First-principles data

With PBEsol, we obtain for ScAuO2 (P6_3/mmc, No. 194) (+1% biaxial strain in the (0001) plane) a computed direct band gap of 1.969 eV. With r²SCAN+D3(BJ)-ATM, we obtain for pyrite platinum dinitride a computed direct band gap of 1.977 eV. With sX-LDA, we obtain for Ba2CaAl2As4 (C2/m) a computed direct band gap of 0.618 eV. With HSEsol, we obtain for In2Ga3Sb2As3 (Imm2, No. 44) a computed direct band gap of 0.348 eV and an orientationally averaged effective hole mass (harmonic average) of 0.068 m_0. Calculations on monoclinic indium digermanate (+1% biaxial strain in the (001) plane) with r²SCAN0 yield a computed direct band gap of 4.917 eV. Experiment gives unstrained In2Ge2O7 (C2/m) a band gap of 4.43 eV. Calculations on BaThF6 (Fm-3m, No. 225) with HISS yield a computed direct band gap of 9.248 eV. With LDA+SOC, we obtain for Fr2CuAgO4 (Amm2, No. 38) a computed direct band gap of 1.173 eV. Calculations on AlInN2 (Pmn21) with HSE06 yield a computed direct band gap of 2.197 eV. In experiments on Al0.5In0.5N (alloy, wurtzite, P63mc), the optical gap is 2.56 eV (film, sputtered on sapphire, degenerate n-type 10^20-10^21 cm-3, Burstein-Moss shifted). Calculations on tetragonal silver gallium disulfide (+1.2% uniaxial strain along [110]) with r²SCAN yield a computed direct band gap of 1.572 eV. In experiments on unstrained AgGaS2 (I-42d), the band gap is 2.62 eV (298 K). Calculations on GaAlAsSb (Pmm2, No. 25) (-1.5% biaxial strain in the (001) plane) with r²SCAN yield a computed direct band gap of 0.689 eV. With HSE06, we obtain for double perovskite strontium aluminum tantalate a computed direct band gap of 5.229 eV. Calculations on Al2S2IBr (Cm, No. 8) with DSH yield a computed direct band gap of 4.035 eV. Calculations on Be3Hg2ZnS6 (P3m1, No. 156) with HSE06 yield a computed direct band gap of 1.325 eV. With optB86b-vdW, we obtain for Ca4Si2Se7S (Pm, No. 6) a computed direct band gap of 2.426 eV. Calculations on BaW2S6 (C2/m, No. 12) with LDA yield a computed direct band gap of 0.867 eV. Calculations on ordered Rb0.5Li0.5Br (R-3m, No. 166) with evGW0@r²SCAN yield a computed direct band gap of 7.052 eV.